Task: estimate the HSE06 result for L12 Pt3Zr.
Answer: calculated band gap 0.0 eV

Q: What does PBEsol+SOC give for tetragonal Al2Co2RuFeTi2 in No. 115?
A: The calculated band gap is 0.0 eV.

Q: What does r2SCAN+rVV10+SOC give for trigonal TaZrSe2Te2 in No. 164?
A: The calculated band gap is 0.0 eV.

Q: What does evGW0@r2SCAN give for monoclinic SnSrCs2GeSe4 in No. 8?
A: The calculated band gap is 1.8 eV.

Task: estimate the HSE06 result for SrCaPd2O6 in Amm2.
Answer: calculated band gap 2.2 eV

Task: estimate the revM11 result for triclinic Pb5CdS2Se4 in No. 1.
Answer: calculated band gap 5.1 eV

Task: estimate the WC result for cubic Co2Al in No. 227.
Answer: calculated band gap 0.0 eV

Task: estimate the PBEsol result for Ca2CoTeO6 in P21/c (spins alternating (001) planes).
Answer: calculated band gap 0.2 eV

Task: estimate the DSH result for triclinic C10H8ClP3 in No. 2.
Answer: calculated band gap 3.8 eV

Task: estimate the DD-r2SCANH+SOC result for BeZnSeTe in Pmm2 (-2% biaxial strain in the (010) plane).
Answer: calculated band gap 2.3 eV

Task: estimate the BEEF-vdW result for orthorhombic SnCdPb2Te4 in No. 74 (Imma atomic arrangement with 46% mixed pairs).
Answer: calculated band gap 0.0 eV

Q: What does r2SCAN give for tetragonal IrCoNb2Si2 in No. 115?
A: The calculated band gap is 0.8 eV.

Q: What does rev-vdW-DF2 give for trigonal Mo3ZrS6Te2 in No. 156?
A: The calculated band gap is 0.0 eV.

Task: estimate the PBEsol result for tetragonal HgTa8 in No. 139 (+2.4% strain applied along the [110] axis).
Answer: calculated band gap 0.0 eV

Task: estimate the HSE06@PBE result for cubic HfOS in No. 198 (+3% strain applied along the [001] axis).
Answer: calculated band gap 4.0 eV

Q: What does HSE06 give for rhombohedral AuKC2N2 in No. 166?
A: The calculated band gap is 4.8 eV.